| Compound | System | Theory | Remark | Activation barrier from the adsorbed reactant [eV] |
|---|---|---|---|---|
| POF3* → PF3* + O* on Rh(111) | - | RPBE//rev-vdW-DF2 | the reactant is unbound in this method, so this means little | 0.09 |
| elementary step BH* → B* + H* on F/Mo(110) (F precoverage 10.7 nm⁻²) | 1.12 nm² cell | RPBE//rev-vdW-DF2 | the layer rearranges into a higher form than its reference, and a lower one may exist; the layer has a lower arrangement that the search missed; the barrier may be too high, as the path starts above the reactants' lowest state | 0.76 |